DFT results

| Crystal | Symmetry | Functional | Result |
|---|---|---|---|
| tetragonal CaCo2Ga2 | P4/nmm | DFT-r2SCAN | average QTAIM charge of Ca 1.39 e; average QTAIM charge of Co -0.48 e; average QTAIM charge of Ga -0.22 e |
| tetragonal YGeS | P4/nmm | DFT-r2SCAN | average QTAIM charge of Y 1.90 e; average QTAIM charge of Ge -0.53 e; average QTAIM charge of S -1.37 e |
| monoclinic KNa2Tl3F6 | C2/m | DFT-r2SCAN | average QTAIM charge of K 0.88 e; average QTAIM charge of Na 0.90 e; average QTAIM charge of Tl 0.79 e; average QTAIM charge of F -0.84 e |
| monoclinic TiMo2S4 | C2/m | DFT-r2SCAN | average QTAIM charge of Ti 1.53 e; average QTAIM charge of Mo 1.21 e; average QTAIM charge of S -0.99 e |